Y4C2TeSe (P-6m2) / r2SCAN / interband ε2 (3 eV): 4.8 / interband ε2 (5 eV): 8.6